We ran r2SCAN+rVV10 on TiVNi6 in Cmmm and found that its density of states N(E) averaged over approximately EF ± 0.2 eV is 0.658 states/eV per atom.
When PtSeTe in P-3m1 (-1.5% uniaxial strain along [1-100]) is calculated with vdW-DF-cx, the density of states N(E) averaged over approximately EF ± 0.2 eV is 0.409 states/eV per atom.
We ran vdW-DF3-opt2 on Cu2HgGeSe2Te2 in Fmm2 (+1.6% biaxial strain in the (010) plane) and found that its density of states N(E) averaged over approximately EF ± 0.2 eV is 0.131 states/eV per atom.
When Hf2RuRh in Fm-3m is calculated with SCAN, the density of states N(E) averaged over approximately EF ± 0.2 eV is 0.738 states/eV per atom and the average vF is 4.343 10⁵ m/s.